Computed values

Task: estimate the PET-OMAD-S (machine-learned potential) result for Sn$_{2}$CS (space group P6$_{3}$/mmc).
Answer: lowest optical phonon at the zone centre (negative if imaginary) 21.05 cm⁻¹

Q: What does MACE-MPA-0 (machine-learned potential) give for PbSnHfNbO6 (space group F-43m)?
A: The lowest optical phonon at the zone centre (negative if imaginary) is -131.6 cm⁻¹.

Q: What does DFT-PBEsol give for GaAl2B3P6 (space group P3m1)?
A: The lowest optical phonon at the zone centre (negative if imaginary) is 58.90 cm⁻¹.

Task: estimate the DFT-PBEsol result for a freestanding sheet of PtSe$_{2}$ (platinum diselenide).
Answer: lowest optical phonon at the zone centre (negative if imaginary) 177.9 cm⁻¹

Task: estimate the vdW-DF2 result for BaAlGa (space group P-6m2).
Answer: lowest optical phonon at the zone centre (negative if imaginary) 69.60 cm⁻¹

Task: estimate the DFT-PBEsol result for HgMgSeTe (space group R3m).
Answer: lowest optical phonon at the zone centre (negative if imaginary) 29.75 cm⁻¹

Task: estimate the DFT-PBE result for Al3BSb2As2 (space group Pmm2).
Answer: lowest optical phonon at the zone centre (negative if imaginary) 45.34 cm⁻¹

Q: What does PET-MAD-S 1.6+D3(BJ) (machine-learned potential) give for SnSi4C5 (space group R3m)?
A: The lowest optical phonon at the zone centre (negative if imaginary) is 102.6 cm⁻¹.

Task: estimate the GFN1-xTB (tight binding) result for wurtzite SiGe (space group P63mc) (-2.4% uniaxial strain along [0001]).
Answer: lowest optical phonon at the zone centre (negative if imaginary) 58.38 cm⁻¹

Task: estimate the GFN1-xTB (tight binding) result for rutile (titanium dioxide) (+1.5% (001) biaxial strain).
Answer: lowest optical phonon at the zone centre (negative if imaginary) -172.7 cm⁻¹

Task: estimate the SevenNet-0 (machine-learned potential) result for CuBiC2O6 (space group R-3).
Answer: lowest optical phonon at the zone centre (negative if imaginary) 69.79 cm⁻¹

Q: What does DFT-PBE give for CaGa$_{2}$P$_{2}$ (space group P6$_{3}$/mmc) (+2.4% (0001) biaxial strain)?
A: The lowest optical phonon at the zone centre (negative if imaginary) is 56.00 cm⁻¹.

Q: What does DFT-PBEsol give for SnS (tin monosulfide) (space group Pnma) (-1% [001] uniaxial strain)?
A: The lowest optical phonon at the zone centre (negative if imaginary) is 37.66 cm⁻¹.

Task: estimate the DFT-PBE result for ceria (CeO$_{2}$) (space group Fm$\bar{3}$m).
Answer: lowest optical phonon at the zone centre (negative if imaginary) 255.6 cm⁻¹

Q: What does DFT-PBEsol give for GeSi$_{3}$ (space group R$\bar{3}$m)?
A: The lowest optical phonon at the zone centre (negative if imaginary) is 32.82 cm⁻¹.

Q: What does DFT-PBE give for rhombohedral antimony (-1.5% (0001) biaxial strain)?
A: The lowest optical phonon at the zone centre (negative if imaginary) is 120.4 cm⁻¹.

Task: estimate the PET-OMat-S (machine-learned potential) result for CaPd2As2 (space group I4/mmm) (-1.5% biaxial strain in the (001) plane).
Answer: lowest optical phonon at the zone centre (negative if imaginary) 37.33 cm⁻¹

Q: What does PET-OMat-S (machine-learned potential) give for Cr2VWMn4 (space group R-3m)?
A: The lowest optical phonon at the zone centre (negative if imaginary) is 118.9 cm⁻¹.

Q: What does DFT (r2SCAN) give for RbAgF$_{3}$ (space group Pm$\bar{3}$m) (+1% [111] uniaxial strain)?
A: The lowest optical phonon at the zone centre (negative if imaginary) is 73.94 cm⁻¹.

Q: What does PET-OMAD-S (machine-learned potential) give for Sc3InAlN5 (space group Cm)?
A: The lowest optical phonon at the zone centre (negative if imaginary) is 139.5 cm⁻¹.

Q: What does MACE-MPA-0 (machine-learned potential) give for Li$_{4}$CaSe$_{2}$I$_{2}$ (space group P4/mmm)?
A: The lowest optical phonon at the zone centre (negative if imaginary) is 36.83 cm⁻¹.

Q: What does SevenNet-0+D3(BJ) (machine-learned potential) give for MgZnSn2O6 (space group R3)?
A: The lowest optical phonon at the zone centre (negative if imaginary) is 124.5 cm⁻¹.

Task: estimate the DFT-PBEsol result for chalcopyrite beryllium silicon nitride (+1.6% [001] uniaxial strain).
Answer: lowest optical phonon at the zone centre (negative if imaginary) 429.4 cm⁻¹, mean electronic relative permittivity 4.626, long-wavelength refractive index (mean over directions) 2.151 and birefringence (extraordinary less ordinary index) 0.017

Q: What does DFT (r2SCAN) give for TiAl (titanium aluminide) (space group P$\bar{6}$m2) (P = 12 GPa)?
A: The lowest optical phonon at the zone centre (negative if imaginary) is 202.8 cm⁻¹.